We ran r2SCAN on HSE06 geometries on Mo on Si's site in 4H-SiC (P63mc) (4H polytype, charge -1, spin 3/2, on the quasi-cubic site of Si, about Cs symmetry, nucleus: Mo with 4 C at 2.05 to 2.09 Å, part of the defect and with the most spin) and found that its net spin on the atom (in its Voronoi cell) is 1.857 electrons. When a Cu–La defect pair (Cu_i–La_Hf) in baddeleyite-type hafnia (charge +1, spin 1/2, about C1 symmetry, nucleus: O with 1 Cu at 1.91 Å, 2 Hf at 2.14 to 2.15 Å and 1 La at 2.42 Å, 1.91 Å from the atom with the most spin) is calculated with r2SCAN on HSE06 geometries, the net spin on the atom (in its Voronoi cell) is 0.105 electrons.